Simulation summary

compound	space group	case	theory	remark	highest zone-center phonon [cm-1]
triclinic AlGaCaSe2TeS	P1	-	PET-OMAD-S+D3(BJ) (machine-learned potential)	without LO-TO splitting	452
tetragonal CuCaSr4	P4/mmm	-	PBEsol	without LO-TO splitting	131
RhAu3Cu4	I4/mmm	-	HISS	without LO-TO splitting	215
orthorhombic InScLi2S4	P2221	-	MACE-MPA-0 (machine-learned potential)	without LO-TO splitting	388
monoclinic Bi2NaLiSe4	P2/m	-	PET-OMat-S (machine-learned potential)	without LO-TO splitting	180
trigonal HgSbAs	P3m1	-	LDA	without LO-TO splitting	159
cubic InPtNiRu	F-43m	-	SOGGA	without LO-TO splitting	207
hexagonal Sc3As2Te	P63/mmc	-	PET-OMat-S (machine-learned potential)	without LO-TO splitting	261
cubic Au4PdY	F-43m	-	PBEsol	without LO-TO splitting	247
AuCu2Al	F-43m	-	PET-OMAD-S (machine-learned potential)	without LO-TO splitting	256
CrMnRh4Al2	P4/mmm	-	PBEsol	without LO-TO splitting	353
ScSbSe3	-	sheet, -0.8% biaxial strain in its plane	PBEsol	without LO-TO splitting	281
Hf3Pd4Si4	Immm	-	MACE-MPA-0 (machine-learned potential)	without LO-TO splitting	394
orthorhombic GaAl2LuN4	Cmmm	-	PBEsol	without LO-TO splitting	729
Mg3Pt2Al4	C2/m	-	SevenNet-0 (machine-learned potential)	without LO-TO splitting	303
trigonal Pt2Au7	P-31m	-	EAM (force field)	without LO-TO splitting	123
hexagonal Al3Pd2Y	P6/mmm	-	PBEsol	without LO-TO splitting	462
PdCo4	C2/m	-	SevenNet-l3i5 (machine-learned potential)	without LO-TO splitting	259
In3PSb2	P4/mmm	-	PBEsol	without LO-TO splitting	118
Hf4FeCu3	P4/mmm	-	PBEsol	without LO-TO splitting	205
cubic AlLiTl2H6	Fm-3m	-	PBEsol	without LO-TO splitting	1447
hexagonal VNbCs2S4	P-6m2	-	r²SCAN	without LO-TO splitting	397
monoclinic C18H10Cl2N2O4	P21/c	at p = 6 GPa	BEEF-vdW	without LO-TO splitting	3265
monoclinic WCoPb2O6	C2/m	-	CHGNet 0.3.0 (machine-learned potential)	without LO-TO splitting	775